At the r2SCAN+rVV10 level, Hf2AsS2 (R-3m, no. 166) shows an absorption cross section per unit volume of a small sphere in water from 400 to 700 nm of 14 μm²/μm³ and an absorption cross section per unit volume of a small sphere in water from 700 to 1350 nm of 8.4 μm²/μm³.

At the r²SCAN level, Ca2Cu2Sn3 (C2/m, no. 12) shows a 3d orbital population per Cu atom (occupied states) of 9.8, a centre of gravity of the occupied Cu 3d states with respect to the Fermi energy of -3.25 eV, a 5s orbital population per Sn atom (occupied states) of 1.6, a centre of gravity of the occupied Sn 5s states with respect to the Fermi energy of -7.23 eV, a 5p orbital population per Sn atom (occupied states) of 3.3 and a centre of gravity of the occupied Sn 5p states with respect to the Fermi energy of -2.82 eV.

At the r²SCAN level, Rh2CrGa (I4/mmm) shows a bare intraband plasma frequency ħω_p of 2.38 eV, a first (lowest) plasmon energy of 12.86 eV, an opaque-surface solar absorptance α_sol of 40 %, a visible light transmittance of a 10 nm film of 15 % and a ⟨ε2^inter⟩ (800–2500 nm) of 39.

According to r²SCAN, In5Se (C2/m, no. 12) has an absorptive part of the interband relative permittivity at 0.5 eV of 51, an absorptive part of the interband relative permittivity at 0.75 eV of 61, an absorptive part of the interband relative permittivity at 1 eV of 60, an absorptive part of the interband relative permittivity at 1.25 eV of 51, an absorptive part of the interband relative permittivity at 1.5 eV of 36 and an absorptive part of the interband relative permittivity at 2 eV of 24.

At the r²SCAN level, MnAuZn4 (P6/mmm, no. 191) shows a plasma frequency of 5.58 eV, an RMS Fermi velocity of 8.49 ×10⁵ m/s, a ρ·λ of 13.8 ×10⁻¹⁶ Ω m², a lowest plasma frequency ωp of 5.03 eV, a plasma frequency along the direction where it is highest of 5.84 eV and a product of resistivity and electron mean free path along the most favourable axis of 12.8 ×10⁻¹⁶ Ω m².

According to r²SCAN, Rb3Na2HgF9 (P-3m1, no. 164) has a formation enthalpy of -2.4 eV atom⁻¹.

At the r²SCAN level, hafnium lead carbide MAX phase shows a formation enthalpy of -0.7 eV atom⁻¹.

At the HSE level, Ca2YMn3O9 (Pnma, no. 62) shows a magnitude of the largest Mn magnetic moment within atomic spheres of 3.04 Bohr magnetons.

At the r²SCAN level, PdAlCrO6 (P42nm, no. 102) shows a slope of Eg versus pressure of 1.1 meV/GPa, a theoretical band gap volume deformation potential of -0.25 eV, a theoretical V(∂Eg^dir/∂V) of -0.25 eV, a log-log slope of magnetic moment versus volume of 1.58 and a bulk modulus (K) of 238 GPa.

At the r²SCAN level, NaPTeO5 (P-1, no. 2) shows a mean atoms-in-molecules (AIM) basin volume for Na of 8.5 Å3, a mean atoms-in-molecules (AIM) basin volume for P of 2.8 Å3, a mean atoms-in-molecules (AIM) basin volume for Te of 17.0 Å3 and a mean atoms-in-molecules (AIM) basin volume for O of 15.6 Å3.

According to r²SCAN, CsOs(PO4)2 (P-3, no. 147) has a formation enthalpy of -2.0 eV atom⁻¹.

At the r²SCAN level, TbZn12 (I4/mmm, no. 139) shows an absorptive part of the interband relative permittivity at 3 eV of 20 and an absorptive part of the interband relative permittivity at 5 eV of 4.7.

According to r2SCAN+rVV10, NaAuThTe3 (Cmcm, no. 63) has a tellurium 5s band centre (filled states only, valence band top at zero) of -10.92 eV, a 5p orbital population per Te atom (occupied states) of 4.5 and a tellurium 5p band centre (filled states only, valence band top at zero) of -2.38 eV.

At the r²SCAN level, RuV3S6 (P6322) shows a log-log slope of magnetic moment versus volume of 8.69 and a bulk modulus (K) of 79.5 GPa.

According to r2SCAN+rVV10, Ba4PAt3 (Cmmm) has a principal EFG component Vzz at the P site of -0.53 ×10²¹ V/m² and an EFG asymmetry parameter η at the P site of 0.82.

According to r²SCAN, Ir2SnGe (Pmmn, no. 59) has an elastic constant C44 of 83.9 GPa, an elastic constant C55 of 29.3 GPa and an elastic constant C66 of 108 GPa.

At the r²SCAN level, BaLaMg2In2 (P-3m1, no. 164) shows a principal EFG component Vzz at the Ba site of -7.13 ×10²¹ V/m², an EFG asymmetry parameter η at the Ba site of 0.00, a Ba quadrupolar coupling magnitude of 40.7 MHz, a highest ν_NQR(Ba) of 20.3 MHz, a principal EFG component Vzz at the La site of 2.97 ×10²¹ V/m² and an EFG asymmetry parameter η at the La site of 0.00.

According to r²SCAN, Hf3Ru2Ag (P4/mmm) has an absorption cross section per unit volume of a small sphere in water from 400 to 700 nm of 15 μm²/μm³ and an absorption cross section per unit volume of a small sphere in water from 700 to 1350 nm of 5.2 μm²/μm³.

At the r2SCAN shifted to the HSE06 gap level, Na4CdSi2Se6 (C2) shows a lowest photon energy with direct absorption coefficient α_dir ≥ 1 μm⁻¹ of 3.60 eV, a theoretical onset–gap separation (E_onset − E_gap) of 0.41 eV, a lowest photon energy with direct absorption coefficient α_dir ≥ 10 μm⁻¹ of 3.84 eV, a linear absorption coefficient (direct transitions, 589 nm) of 0.00 per μm and a limiting efficiency of a 0.5-micrometre-thick solar cell based on the direct absorption spectrum of 0.9 %.

At the r2SCAN+rVV10 level, Cs2Ce2PaS6 (C2/m) shows a 5f orbital population per Pa atom (occupied states) of 1.8, a protactinium 5f band centre (filled states only, valence band top at zero) of -1.34 eV, a 3p orbital population per S atom (occupied states) of 4.7 and a sulfur 3p band centre (filled states only, valence band top at zero) of -3.38 eV.

At the r²SCAN level, Sc2ZrGaO (P4/mmm) shows a formation enthalpy of -1.5 eV atom⁻¹.

At the r2SCAN+U+rVV10 level, K2Co(CO3)2·4H2O (P21/c, no. 14) shows an elastic constant C11 of 36.2 GPa, an elastic constant C12 of 28.7 GPa, an elastic constant C13 of 27.8 GPa, an elastic constant C22 of 60.5 GPa, an elastic constant C23 of 35.5 GPa and an elastic constant C33 of 59.6 GPa.

At the r²SCAN level, BaRh2GaP (I4mm) shows a spectral reflectance R(λ) at 450 nm of 40 %, a spectral reflectance R(λ) at 550 nm of 45 %, a spectral reflectance R(λ) at 633 nm of 50 % and a spectral reflectance R(λ) at 650 nm of 52 %.

According to r²SCAN, Ga5P3Te2S (Pmm2, no. 25) has a Pugh ratio (K/G) of 1.64, a longitudinal sound velocity of 4.82 km s⁻¹, a transverse elastic wave velocity vt of 2.79 km s⁻¹, an average sound velocity of 3.10 km s⁻¹, a Debye temperature of 322 K and a minimum lattice thermal conductivity of 0.70 W/(m K).